Simulation summary

compound & space group & case & functional & work function Φ [eV] & measured \\
\hline
orthorhombic PtSi & #62 & (210) slab & r2SCAN & 5.23 & PtSi (Pnma): work function 5.4 eV (300 K) \\
SmPt2Si2 & #129 & (201) slab & r2SCAN & 3.94 & - \\